Simulation summary

compound	case	theory	remark	result
Li/Ta co-doped rocksalt GaN with 16.7% Li and 16.7% Ta on the cation sites	fully relaxed Ga$_{32}$Li$_{8}$Ta$_{8}$N$_{48}$ supercell, one special quasi-random structure	r2SCAN+rVV10	-	CN_eff(N) 5.6; average bond length of N 2.109 Å
gaseous Se(NEtMe)2⁺	doublet, cation of: bis(ethylmethylamido)selenium	ωB97X-D3(BJ)	the ion is at best metastable	Hirshfeld partial charge on selenium 0.42 e; least positive Hirshfeld charge on one ethylmethylamido ligand 0.18 e; most positive Hirshfeld charge on one ethylmethylamido ligand 0.39 e; net Hirshfeld spin population at the Se site 0.38; lowest Hirshfeld spin population on one ethylmethylamido ligand 0.06; highest Hirshfeld spin population on one ethylmethylamido ligand 0.57